First-principles data

monoclinic vanadium chromium carbide (V2Cr2C3) (C2/m, monoclinic)
functional: DFT-r2SCAN
lattice constant a: 9.637 Å
lattice constant b: 2.896 Å
lattice constant c: 5.026 Å
density: 5.902 g/cm³
mean distance to the nearest neighbour: 1.966 Å
β of the conventional cell: 104.0 °